interfacial diffusion of Ir at the Rh(111)/α-Al2O3(0001) coincidence interface with Al termination, commensurate 3:1 interface supercell, rotated 30°, Al2O3 strained -2.2%/-2.2% | RPBE (remark: the same calculation in r2SCAN missed its lab check; an idealized interface; the cell's two interfaces act on each other across the thin layer) | Em of the Ir–vacancy complex on Rh sites, ∥ [-101]: 2.12 eV | Em of the Ir–vacancy complex on Rh sites, ∥ [1-21]: 2.12 eV